DFT results

## calcium dysprosium thorium sulfide (CaDy2ThS6) (P21/m)
DFT-r2SCAN results
crystallographic density D_x: 5.80 g/cm^3
energy relative to the most stable decomposition products: 42 meV per atom

## Ir1 Os1 P1 Si1 Th1 (P4/nmm), (1 0 0) surface
RPBE results
RPBE adsorption energy of N: -0.70 eV

## cubic U3Si, (2 1 1) surface
DFT-PBE results
surface formation energy: 1.94 J/m²

## intermetallic Rh2Ir2Be3 (I4/mmm), (1 0 3) surface
PET-MAD, on a structure that it relaxed and DFT didn't results
N adsorption energy from a machine-learned potential (structure relaxed with the same potential): -0.98 eV
O adsorption energy from a machine-learned potential (structure relaxed with the same potential): -1.28 eV
E_ads(N) − E_ads(O) (MLIP relaxation and energies): 0.30 eV